Computed values

crystal	space group	functional	remark	energy of mixing from SrSnO3 and SrZrO3 in the I4/mcm structure [meV/atom]
Sr$_4$Zr$_3$SnO$_{12}$	P4/m, No. 83	rigid-ion Morse (force field)	doubtful: the cell and its end members may not have kept one structure	1.178